GGA-PBEsol gives the W2MoSi6(001) surface [Fmmm, orthorhombic] (6.8 Å film) a nearest-neighbor distance averaged over all atoms of 2.536 angstrom, a film thickness (nucleus to nucleus) of 4.571 angstrom and a shortest interatomic distance of 2.506 angstrom.
PBE+D3(BJ) gives a two-dimensional crystal of HfSnS2Se2 [P2/m, monoclinic] (3 layers) a nearest-neighbor distance averaged over all atoms of 2.610 angstrom, a thickness between the outermost atoms of 15.15 angstrom and an average interlayer spacing of 5.958 angstrom.
GGA-PBE predicts that the (100) surface of PtNiSi2 [Pmn21] (3.5 Å film) has a nearest-neighbor distance averaged over all atoms of 2.248 angstrom, a film thickness (nucleus to nucleus) of 1.780 angstrom and a shortest interatomic distance of 2.202 angstrom.
GGA-PBEsol predicts that the ordered Sc0.8In0.2N(001) surface [I4/m, tetragonal] (4.5 Å film) has a nearest-neighbor distance averaged over all atoms of 2.149 angstrom, a film thickness (nucleus to nucleus) of 2.508 angstrom and a shortest interatomic distance of 2.119 angstrom.
GGA-PBE gives the La2ScInO6(010) surface [P21/c, monoclinic] (5.7 Å film) a nearest-neighbor distance averaged over all atoms of 2.119 angstrom, a film thickness (nucleus to nucleus) of 4.753 angstrom and a shortest interatomic distance of 2.017 angstrom.
rev-vdW-DF2 gives a sheet of Ge2Sb4S3Te5 [Pm] (2 layers) a nearest-neighbor distance averaged over all atoms of 2.786 angstrom, a thickness between the outermost atoms of 25.24 angstrom and an average interlayer spacing of 13.85 angstrom.
GGA-PBEsol gives the ordered Mg0.8Zn0.2O(100) surface [C2/m, monoclinic] (12.9 Å film) a nearest-neighbor distance averaged over all atoms of 2.000 angstrom, a film thickness (nucleus to nucleus) of 11.94 angstrom and a shortest interatomic distance of 1.868 angstrom.
GGA-PBE predicts that the Be3ZnSTeSe2(010) surface [Cm, monoclinic] (15.2 Å film) has a nearest-neighbor distance averaged over all atoms of 2.219 angstrom, a film thickness (nucleus to nucleus) of 14.66 angstrom and a shortest interatomic distance of 2.030 angstrom.
GGA-PBEsol predicts that the CsCl-type LiAg(110) surface [Pm-3m, cubic] (17.6 Å film) has a nearest-neighbor distance averaged over all atoms of 2.671 angstrom, a film thickness (nucleus to nucleus) of 15.89 angstrom and a shortest interatomic distance of 2.601 angstrom.
GGA-PBE predicts that the (111) surface of fluorite-type CoSi2 [Fm-3m] (15.5 Å film) has a nearest-neighbor distance averaged over all atoms of 2.308 angstrom, a film thickness (nucleus to nucleus) of 13.73 angstrom and a shortest interatomic distance of 2.288 angstrom.
GGA-PBE gives the (100) surface of LaPt2Si2 [P4/nmm] (4.3 Å film) a nearest-neighbor distance averaged over all atoms of 2.545 angstrom, a film thickness (nucleus to nucleus) of 2.424 angstrom and a shortest interatomic distance of 2.404 angstrom.
GGA-PBEsol gives the (001) surface of CrGeTe2 [Pnnm] (8.1 Å film) a nearest-neighbor distance averaged over all atoms of 2.719 angstrom, a film thickness (nucleus to nucleus) of 6.374 angstrom and a shortest interatomic distance of 2.688 angstrom.
GGA-PBE predicts that the TaWMo(110) surface [Fmm2, orthorhombic] (3.9 Å film) has a nearest-neighbor distance averaged over all atoms of 2.519 angstrom, a film thickness (nucleus to nucleus) of 2.448 angstrom and a shortest interatomic distance of 2.307 angstrom.
r²SCAN+D3(BJ) predicts that a two-dimensional crystal of TaWS2Te2 [Cm, monoclinic] (1 layer) has a nearest-neighbor distance averaged over all atoms of 2.530 angstrom, a thickness between the outermost atoms of 3.367 angstrom, a cell parameter a of 3.442 angstrom and a unit-cell edge length b of 5.974 angstrom.
DFT-LDA predicts that the MgAg(11-20) surface [R-3m, rhombohedral] (7.5 Å film) has a nearest-neighbor distance averaged over all atoms of 2.777 angstrom, a film thickness (nucleus to nucleus) of 6.324 angstrom and a shortest interatomic distance of 2.690 angstrom.
GGA-PBE gives the CoAgAl(100) surface [I4mm, tetragonal] (7.3 Å film) a nearest-neighbor distance averaged over all atoms of 2.468 angstrom, a film thickness (nucleus to nucleus) of 5.916 angstrom and a shortest interatomic distance of 2.318 angstrom.
GGA-PBEsol gives the (001) surface of CaBi2 [Cmcm] (4.5 Å film) a nearest-neighbor distance averaged over all atoms of 3.064 angstrom, a film thickness (nucleus to nucleus) of 2.577 angstrom and a shortest interatomic distance of 2.957 angstrom.
GGA-PBE gives the ScNbSi2(110) surface [Pmn21, orthorhombic] (9.8 Å film) a nearest-neighbor distance averaged over all atoms of 2.536 angstrom, a film thickness (nucleus to nucleus) of 9.431 angstrom and a shortest interatomic distance of 2.407 angstrom.
PBE+D3(BJ) gives a two-dimensional crystal of TiSn2Se6 [C2/m, monoclinic] (2 layers) a nearest-neighbor distance averaged over all atoms of 2.631 angstrom, a thickness between the outermost atoms of 9.354 angstrom and an average interlayer spacing of 5.989 angstrom.
GGA-PBE predicts that the (11-20) surface of CoNiAs2 [P-3m1] (3.6 Å film) has a nearest-neighbor distance averaged over all atoms of 2.320 angstrom, a film thickness (nucleus to nucleus) of 2.384 angstrom and a shortest interatomic distance of 2.309 angstrom.
GGA-PBEsol predicts that the MoAlB MAB phase(001) surface (9.3 Å film) has a nearest-neighbor distance averaged over all atoms of 2.141 angstrom, a film thickness (nucleus to nucleus) of 7.979 angstrom and a shortest interatomic distance of 1.749 angstrom.
GGA-PBEsol predicts that the YScN2(010) surface [C2/m, monoclinic] (5.0 Å film) has a nearest-neighbor distance averaged over all atoms of 2.152 angstrom, a film thickness (nucleus to nucleus) of 3.269 angstrom and a shortest interatomic distance of 2.025 angstrom.
GGA-PBE predicts that the HfSiO4(110) surface [F-43m, cubic] (11.7 Å film) has a nearest-neighbor distance averaged over all atoms of 1.688 angstrom, a film thickness (nucleus to nucleus) of 11.07 angstrom and a shortest interatomic distance of 1.559 angstrom.
GGA-PBEsol predicts that the Lu2Pd2In(100) surface [P4/mbm, tetragonal] (7.5 Å film) has a nearest-neighbor distance averaged over all atoms of 2.786 angstrom, a film thickness (nucleus to nucleus) of 6.064 angstrom and a shortest interatomic distance of 2.726 angstrom.
GGA-PBE gives the CoAl(100) surface [Pmmn, orthorhombic] (5.4 Å film) a nearest-neighbor distance averaged over all atoms of 2.349 angstrom, a film thickness (nucleus to nucleus) of 4.319 angstrom and a shortest interatomic distance of 2.238 angstrom.
GGA-PBEsol predicts that the (11-20) surface of HfSiC2 [R3m] (8.2 Å film) has a nearest-neighbor distance averaged over all atoms of 1.932 angstrom, a film thickness (nucleus to nucleus) of 6.918 angstrom and a shortest interatomic distance of 1.813 angstrom.
DFT-LDA predicts that the PtPdSe2S2(010) surface [P21/c, monoclinic] (5.6 Å film) has a nearest-neighbor distance averaged over all atoms of 2.263 angstrom, a film thickness (nucleus to nucleus) of 3.985 angstrom and a shortest interatomic distance of 2.142 angstrom.
r²SCAN predicts that the GeSc2SeTe3(010) surface [Imm2, orthorhombic] (5.8 Å film) has a nearest-neighbor distance averaged over all atoms of 2.704 angstrom, a film thickness (nucleus to nucleus) of 3.735 angstrom and a shortest interatomic distance of 2.544 angstrom.
GGA-PBE gives the Fe2P-type Pt2Ge(10-10) surface (5.9 Å film) a nearest-neighbor distance averaged over all atoms of 2.478 angstrom, a film thickness (nucleus to nucleus) of 4.131 angstrom and a shortest interatomic distance of 2.462 angstrom.
r²SCAN gives the ordered GeSe0.5Te0.5(010) surface [Cm, monoclinic] (4.0 Å film) a nearest-neighbor distance averaged over all atoms of 2.591 angstrom, a film thickness (nucleus to nucleus) of 1.915 angstrom and a shortest interatomic distance of 2.538 angstrom.
GGA-PBE predicts that the ZnSnN2(11-20) surface [R3m, rhombohedral] (6.8 Å film) has a nearest-neighbor distance averaged over all atoms of 1.998 angstrom, a film thickness (nucleus to nucleus) of 5.306 angstrom and a shortest interatomic distance of 1.941 angstrom.
GGA-PBEsol predicts that the Ta2HfSi6(001) surface [C222, orthorhombic] (6.6 Å film) has a nearest-neighbor distance averaged over all atoms of 2.578 angstrom, a film thickness (nucleus to nucleus) of 4.533 angstrom and a shortest interatomic distance of 2.537 angstrom.